Calculated properties

BiAs3Te6 in P21/m, monoclinic / r2SCAN / Bi-site bond length averaged over the 6 nearest neighbours: 3.130 angstrom
Bi4SSeTe4 in Cm, monoclinic / r²SCAN+D3(BJ) / Bi-site bond length averaged over the 6 nearest neighbours: 3.090 angstrom
Bi2SSe2 in C2/m / r2SCAN / Bi-site bond length averaged over the 6 nearest neighbours: 2.912 angstrom
Bi6S4Se2Te3 in Cm / rev-vdW-DF2 / Bi-site bond length averaged over the 6 nearest neighbours: 2.980 angstrom